First-principles data

- SrRhAs (P63/mmc), (11-20) surface, 8.3 Å film: DFT (r2SCAN) γ_surf 1.0 J/m2
- Pt7Hf(100) slab (I4/mmm, tetragonal), d_slab = 3.9 Å: DFT-PBEsol γ_surf 2.4 J/m2